LAK on r2SCAN geometries gives an In atom (bonded to 5 O; to 6 O without the defect; 2.45 Å from the defect) at an O vacancy holding two H (charge 0; as two H on metals; the missing O was bonded to 4 In; nearest metals In at 2.0 Å, In at 2.2 Å, In at 2.3 Å, In at 2.4 Å and In at 3.3 Å) in In₂O₃ in the amorphous state (remark: such values missed their lab check, which had only other elements; a learned potential made the glass) a ¹¹⁵In quadrupole coupling C_Q (eQV_zz/h) of 108 MHz.

HSE06 on r2SCAN geometries gives an In atom (bonded to 6 O; 3.01 Å from the defect) at interstitial H (charge +1; as a hydroxyl; nearest metals Zn at 2.3 Å, Zn at 2.4 Å, Zn at 2.5 Å, Ga at 2.6 Å and In at 2.9 Å) in melt-quenched amorphous InGaZnO₄ (quench rate 3 K/ps) (remark: such values missed their lab check, which had only other elements; a learned potential made the glass; includes a lasting rearrangement of the glass) a ¹¹⁵In quadrupole coupling C_Q (eQV_zz/h) of 190 MHz.

r²SCAN gives an In atom (neighbours O at 2.08, 2.23, 2.24, 2.28 and 2.38 Å; H at 1.76 Å; nearest metal In at 3.06 Å; 1.76 Å from the defect) at interstitial H (charge -1; as H on metal; nearest metals In at 1.8 Å, In at 1.9 Å, In at 2.1 Å, Zn at 3.1 Å and In at 3.4 Å) in amorphous oxide of In and Zn in the atomic ratio 5:1 (remark: such values missed their lab check, which had only other elements; a learned potential made the glass; the structure isn't a minimum in HSE06; usually not the lowest form at this charge) a ¹¹⁵In quadrupole coupling C_Q (eQV_zz/h) of -329 MHz and an asymmetry parameter η of the electric field gradient tensor of 0.27.

LAK on r2SCAN geometries predicts that an In atom (bonded to 6 O at 2.08 to 2.41 Å) (the lower in coupling of 2 such) in a-InGaZnO (In:Ga:Zn = 2:3:1) (defect-free quenched configuration #5) (remark: such values missed their lab check, which had only other elements; a learned potential made the glass) has a ¹¹⁵In quadrupole coupling C_Q (eQV_zz/h) of -253 MHz.

HSE06 on r2SCAN geometries predicts that an In atom (bonded to 5 O; 3.16 Å from the defect) at an O vacancy holding one H (charge -1; as H on metal; the missing O was bonded to 4 In; nearest metals In at 2.0 Å, In at 2.5 Å, In at 2.5 Å, Ga at 2.7 Å and In at 3.2 Å) in a-InGaZnO (In:Ga:Zn = 10:1:1) (remark: such values missed their lab check, which had only other elements; a learned potential made the glass; it may ionize in a larger cell; metals trap two of the electrons, and in HSE06 such forms are almost never as stable as charge +1; includes a lasting rearrangement of the glass) has a ¹¹⁵In quadrupole coupling C_Q (eQV_zz/h) of 339 MHz.

r²SCAN predicts that an In atom (bonded to 5 O; 3.07 Å from the defect) at interstitial H (charge -1; as H on metal; nearest metals Zn at 1.6 Å, Zn at 1.8 Å, Zn at 2.9 Å, In at 2.9 Å and In at 3.1 Å) in amorphous In-Zn oxide (In:Zn = 2:1) (remark: such values missed their lab check, which had only other elements; a learned potential made the glass; usually not the lowest form at this charge) has a ¹¹⁵In quadrupole coupling C_Q (eQV_zz/h) of -238 MHz and an asymmetry parameter η of the electric field gradient tensor of 0.48.

LAK on r2SCAN geometries predicts that an In atom (bonded to 5 O at 2.10 to 2.28 Å) in amorphous oxide of In and Ga in the atomic ratio 2:1 (defect-free quenched configuration #8) (remark: such values missed their lab check, which had only other elements; a learned potential made the glass; the sign means little, as η is near 1) has a ¹¹⁵In quadrupole coupling C_Q (eQV_zz/h) of -150 MHz.

LAK on r2SCAN geometries gives an In atom (bonded to 6 O at 2.10 to 2.44 Å) in amorphous oxide of In and Ga in the atomic ratio 3:1 (defect-free quenched configuration #8) (remark: such values missed their lab check, which had only other elements; a learned potential made the glass) a ¹¹⁵In quadrupole coupling C_Q (eQV_zz/h) of 283 MHz.

r²SCAN gives an In atom (neighbours O at 2.04, 2.09, 2.09, 2.21 and 2.26 Å; nearest metal Zn at 2.94 Å; 2.78 Å from the defect) at interstitial H (charge +1; as a hydroxyl; nearest metals Zn at 2.3 Å, Zn at 2.4 Å, Zn at 2.5 Å, In at 2.6 Å and Zn at 2.7 Å) in amorphous oxide of In and Zn in the atomic ratio 1:2 (remark: such values missed their lab check, which had only other elements; a learned potential made the glass; includes a lasting rearrangement of the glass; the sign means little, as η is near 1) a ¹¹⁵In quadrupole coupling C_Q (eQV_zz/h) of 233 MHz and an asymmetry parameter η of the electric field gradient tensor of 0.98.

HSE06 on r2SCAN geometries predicts that an In atom (bonded to 6 O; 3.58 Å from the defect) at interstitial H (charge -1; as H on metal; nearest metals In at 1.9 Å, In at 2.0 Å, In at 3.0 Å, Zn at 3.5 Å and Zn at 3.6 Å) in a-InGaZnO (In:Ga:Zn = 2:1:3) (remark: such values missed their lab check, which had only other elements; a learned potential made the glass; usually not the lowest form at this charge; includes a lasting rearrangement of the glass) has a ¹¹⁵In quadrupole coupling C_Q (eQV_zz/h) of 163 MHz.

r²SCAN gives an In atom (bonded to 6 O; 3.82 Å from the defect) at an O vacancy (charge 0; the missing O was bonded to 2 In and 2 Zn; nearest metals Zn at 1.7 Å, In at 1.8 Å, In at 2.1 Å, Zn at 2.3 Å and Zn at 3.0 Å) in amorphous In-Zn oxide (In:Zn = 1:1) (remark: such values missed their lab check, which had only other elements; a learned potential made the glass) a ¹¹⁵In quadrupole coupling C_Q (eQV_zz/h) of 248 MHz and an asymmetry parameter η of the electric field gradient tensor of 0.37.

r²SCAN predicts that an In atom (bonded to 5 O; 3.34 Å from the defect) at an O vacancy with two H 2.1 and 4.1 Å away (charge +2; as one H on metal and a hydroxyl; the missing O was bonded to 1 In and 2 Ga; the metals nearest to the vacant site are Ga at 2.4 Å, In at 2.5 Å, Ga at 2.6 Å, In at 3.2 Å and In at 3.3 Å) in amorphous In-Ga-Zn oxide (In:Ga:Zn = 3:2:1) (remark: such values missed their lab check, which had only other elements; a learned potential made the glass) has a ¹¹⁵In quadrupole coupling C_Q (eQV_zz/h) of -204 MHz and an asymmetry parameter η of the electric field gradient tensor of 0.78.